Calculated properties

At the hybrid DFT (HSE06) level, AlB2-type PuB2 (remark: not the ground state) shows a density of states within about 0.2 eV of the Fermi level of 0.457 states/eV per atom, a spin polarisation near the Fermi level of 24.82 % and a largest spin moment on one atom of 4.326 μB. At the DFT (LDA) level, Hf3ZrP4 (space group #156) shows a density of states within about 0.2 eV of the Fermi level of 0.269 states/eV per atom. At the hybrid DFT (HSE06) level, Co6PtNi (space group C2/m) (+2.4% uniaxial strain along [100]) shows a density of states within about 0.2 eV of the Fermi level of 0.296 states/eV per atom, a spin polarisation near the Fermi level of -32.14 % and a largest spin moment on one atom of 2.198 μB. At the DFT (LDA) level, Ti2Ag3 (space group I4/mmm) shows a density of states within about 0.2 eV of the Fermi level of 1.227 states/eV per atom, a spin polarisation near the Fermi level of -2.09 % and a largest spin moment on one atom of 0.332 μB. At the DFT (LDA) level, Ba2WAgO6 (space group #12) shows a density of states within about 0.2 eV of the Fermi level of 0.248 states/eV per atom. According to hybrid DFT (HSE06), Ti2MnPt2CuIn2 (space group #115) (cell parameters taken from Ti2MnPt2CuAl2) has a density of states within about 0.2 eV of the Fermi level of 0.133 states/eV per atom. At the vdW-DF-C09 level, Ta2MoSe2Te4 (space group #156) shows a density of states within about 0.2 eV of the Fermi level of 0.719 states/eV per atom. At the MVS level, Fe5Pb (space group #65) shows a density of states within about 0.2 eV of the Fermi level of 0.715 states/eV per atom, a spin polarisation near the Fermi level of -59.34 % and a largest spin moment on one atom of 2.922 μB. At the hybrid DFT (HSE06) level, Cr2Pd3Pt5 (space group #6) (magnetic ordering: ferromagnetic) (remark: doubtful: the cell isn't fully relaxed) shows a density of states within about 0.2 eV of the Fermi level of 0.566 states/eV per atom, a spin polarisation near the Fermi level of 45.45 % and a largest spin moment on one atom of 3.623 μB. According to WC, YbAu2 (space group #191) has a density of states within about 0.2 eV of the Fermi level of 1.397 states/eV per atom and a mean Fermi velocity of 2.008 10⁵ m/s. According to hybrid DFT (HSE06), SrCu2O3 (space group #65) (uniaxial [001] strain of -3%) has a density of states within about 0.2 eV of the Fermi level of 0.193 states/eV per atom. At the r²SCAN+D3(BJ) level, NbMo2Se4Te2 (space group #187) (uniaxial ε_[11-20] = +1.6%, ε⊥ = 0) shows a density of states within about 0.2 eV of the Fermi level of 0.278 states/eV per atom, a spin polarisation near the Fermi level of -3.12 %, a largest spin moment on one atom of 0.392 μB, an energy relative to the unstrained cell of 2.012 meV/atom and a uniaxial stress, positive in tension of 1.563 GPa. At the DFT (r2SCAN) level, TaNb4Ru5 (space group #10) (5 GPa) shows a density of states within about 0.2 eV of the Fermi level of 0.616 states/eV per atom. At the hybrid DFT (HSE06) level, Co5In2Ni (space group R3m) (+2% biaxial strain in the (10-10) plane) shows a density of states within about 0.2 eV of the Fermi level of 0.241 states/eV per atom, a spin polarisation near the Fermi level of -13.84 % and a largest spin moment on one atom of 2.336 μB. According to DFT (LDA), CdGeTe2 (space group #123) has a density of states within about 0.2 eV of the Fermi level of 0.352 states/eV per atom and a mean Fermi velocity of 3.825 10⁵ m/s. According to DFT (LDA), Mo5WRu4 (space group P4/mmm) has a density of states within about 0.2 eV of the Fermi level of 1.291 states/eV per atom.